DFT results

With PBEsol, we obtain for orthorhombic intermetallic PtAgCuNi (Pmmm, #47) (at the lattice parameters of PtAgCuAl) (remark: doubtful: the average over energy may be far from the value at the Fermi level itself, and can even change the other way) an electronic density of states near the Fermi level (within about 0.2 eV) of 1.179 states/eV per atom.
With PBE, we obtain for an ultrathin sheet of V₂O₅ (vanadia) (uniaxial Δa/a0 = -1.2%, with a the shortest lattice vector) a strain energy of 0.764 meV/atom and a uniaxial stress (tension positive) of -0.641 N/m.
With HSE06@PBE, we obtain for rhombohedral Cs₂CdSe₂O₆ (R3̄m, #166) a calculated VBM–CBM gap of 5.33 eV.
Measurements on unstrained GaP (F-43m) find an electron mass of 0.34 m_e (minimum on [100] axis, liquid-helium temperature). Calculations on GaP (gallium(III) phosphide) (+1.5% shear, axes [110] and [001]) with PBEsol+D3(BJ) (remark: doubtful) yield a me* of 0.32 m₀.
With PET-OMAD-S (machine-learned potential), we obtain for orthorhombic PdPt₅Ge₃ (palladium platinum germanide) (Amm2, #38) (+5.4% shear, axes [100] and [001]) a strain energy of 8.985 meV/atom and a tangential stress of 3.463 GPa.
Calculations on trigonal TaNbCN (P3m1, #156) (-2.4% biaxial strain parallel to (0001)) with PET-OMAD-S (machine-learned potential) yield a strain energy of 12.03 meV/atom and an average in-plane stress (tensile positive) of -6.028 GPa.
Calculations on cubic InWO₃ (indium tungsten oxide) (Pm3̄m, #221) (+0.75% uniaxial deformation along [001]) with PBEsol yield an average volume per atom of 12.5 Å³/atom.
With PBE, we obtain for an ultrathin sheet of MoS₂ (molybdenum(IV) sulfide) (uniaxial Δa/a0 = -1%, with a the shortest lattice vector) an ionisation energy of 5.94 eV.
With PET-OMAD-S (machine-learned potential), we obtain for trigonal Ga₃AsSb₂ (P3m1, #156) an enthalpy of formation of -0.16 eV per atom.
Calculations on trigonal Ge₁₁Si (P3m1, #156) with SevenNet-0 (machine-learned potential) yield an enthalpy of formation of 0.00 eV per atom.
Calculations on cubic intermetallic MgAu₄Sn (F4̄3m, #216) with PBEsol (remark: doubtful: it includes the strain energy of another functional's geometry) yield an enthalpy of formation of -0.16 eV per atom.
With HSE06, we obtain for WNb2VO8 (Pm) (+3% uniaxial strain along [100]) a total magnetic moment per atom of 0.22 Bohr magnetons per atom.
Calculations on tetragonal SnSi₂ (tin silicide) (I4/mmm, #139) (-2.25% biaxial strain parallel to (110)) with r2SCAN (remark: doubtful) yield a strain energy of 10.79 meV/atom.
Calculations on zinc-blende aluminium phosphide (+1.6% biaxial strain parallel to (001)) with r2SCAN yield a me* of 0.34 m₀.
With PBE, we obtain for orthorhombic intermetallic Nb₃Zn (Pmm2, #25) (remark: doubtful: it includes the strain energy of another functional's geometry) an enthalpy of formation of 0.14 eV per atom.
Calculations on a sheet of ScSb3Se4Te2 with PBEsol yield an average distance from each atom to its closest neighbor of 2.779 Å, a distance between the outermost atomic planes of 6.956 Å, a unit-cell edge length a of 4.035 Å, a cell length b of 7.068 Å and a mean bond length between the Sc site and its 6 nearest neighbours of 2.829 Å.
Calculations on tetragonal intermetallic VCo₃ (I4/mmm, #139) with PBEsol yield a calculated VBM–CBM gap of 0.00 eV.
Calculations on monoclinic Ag₂Bi₂S₃Te₃ (Cm, #8) with PBEsol yield an enthalpy of formation of -0.01 eV per atom.
Calculations on an ultrathin sheet of W₂MoS₄Se₂ with PBEsol yield a hole effective mass (harmonic mean over directions) of 0.488 m₀.
Calculations on BiPb2TaO6 (Fm-3m) with MACE-MPA-0 (machine-learned potential) yield an average volume per atom of 16.0 Å³/atom.
Calculations on Hf2AlTiC4 (Pmmm) (+0.5% uniaxial strain along [100]) with LDA yield a longest Hf–neighbour distance in the first coordination sphere of 2.248 Å and a ⟨ε⊥⟩ of -0.122 %.
With PET-MAD-S 1.6 (machine-learned potential), we obtain for ZrTa2 (I4/mmm) (+1.5% uniaxial strain along [001]) a strain energy of 0.540 meV/atom and a uniaxial stress (+ tensile, − compressive) of 0.560 GPa.
With PBE, we obtain for monoclinic Pb₂Ge₂Se₃Te₃ (Cm, #8) an enthalpy of formation of -0.20 eV per atom.
Calculations on tetragonal Pb₂ZnF₆ (lead zinc fluoride) (I4/mmm, #139) (P = 7.5 GPa) with r²SCAN+rVV10 yield a me* of 0.81 m₀.